Simulation summary

Ag2ZnAlTe4 (space group I-4), Sn substituting for Al, 1 in 4 by GGA-PBEsol → substitution energy 0.3 eV
tetragonal Al4 Au3 Sb1 Sr2 (space group No. 115) by vdW-DF3-opt2 → density of states within about 0.4 eV of the Fermi level 0.427 states/eV per atom
LaCo5P3 (space group Cmcm) by optPBE-vdW → density of states within about 0.4 eV of the Fermi level 0.793 states/eV per atom
RhNiCu2 (space group I-4m2), (100) surface, 5.5 Å film by r2SCAN meta-GGA (remark: doubtful) → work function 4.8 eV
hexagonal Al1 Ga1 N2 Ti4 (space group No. 187), O_i^0, vs. pure elements, 32 atoms/cell by SevenNet-0 (machine-learned potential) → formation energy -3.0 eV
monoclinic Ga4 In1 P2 Sb3 (space group No. 8), Sn_Sb (next to 2 Ga and 2 In), 1 out of 9 by DFT-LDA (remark: doubtful: it includes the strain energy of another functional's geometry) → substitution energy 0.4 eV
MgMnBi2S4Cl2 (space group C2/m), (010) surface, 7.7 Å film by N12-SX (remark: not the ground state) → electron affinity 3.6 eV
trigonal Al6 Ge2 Pd1 (space group No. 157) by r2SCAN-L → density of states within about 0.4 eV of the Fermi level 0.314 states/eV per atom
monoclinic O8 Se1 Te3 (space group No. 5) by GGA-PBEsol → density 5.736 g/cm³, lattice constant a 6.734 Å, lattice constant b 6.895 Å, lattice constant c 7.355 Å, β of the conventional cell 90.42 °, mean distance from Te to its 4 nearest neighbours 2.020 Å
Nb3Ni5Sb5 (space group P1), Mn substituting for Nb (site 1 of 2), 1 in 6 by MS-B86bl (remark: doubtful: it includes the strain energy of another functional's geometry) → substitution energy 1.3 eV
monoclinic Mg3 Ru2 Y4 (space group No. 10), Ru_Mg^0 (10-fold site), supercell size: 36 atoms by GGA-PBEsol → density of states within about 0.4 eV of the Fermi level 0.810 states/eV per atom
CdIn4P4Se (space group R3m), (11-20) surface, 6.3 Å film by PET-OMat-S (machine-learned potential) → surface energy 0.5 J/m²
tetragonal Ir2 Sc3 Sn1 (space group No. 123), Sn_Ir^0, vs. pure elements, 24 atoms/cell by MACE-MPA-0 (machine-learned potential) → formation energy 1.5 eV
orthorhombic Ag1 Au3 (space group No. 65), Li_Ag, 1 out of 8 by GGA-PBEsol → density of states within about 0.4 eV of the Fermi level 0.274 states/eV per atom
Cu1 Sn2, thin film exposing the (001) face, ~12 Å thick, outermost Sn replaced by Sb by GGA-PBEsol (remark: doubtful) → density of states within about 0.2 eV of the Fermi level 0.293 states/eV per atom
tetragonal Ag1 Bi1 O1 Se1 (space group No. 129), (101) facet, slab thickness = 11.0 Å by HSEsol+SOC (remark: doubtful: it includes the strain energy of another functional's geometry) → surface energy 0.6 J/m²